## p(2×2)-reconstructed Si(100) slab (initially adsorbate-free, tilted dimers) with HF added at an areal density of 1.7 nm⁻², recoil ejection of H from the surface, 1.18 nm² slab at 0 K, H launched along the outward normal from 0.07 Å below the top atom, 1 bond to substrate Si
r2SCAN+rVV10 on r2SCAN geometries results
remark: the same calculation in r2SCAN missed its lab check on differences between elements' cohesive energies
frozen-atom removal energy (to take neutral H far away with every atom frozen): 3.50 eV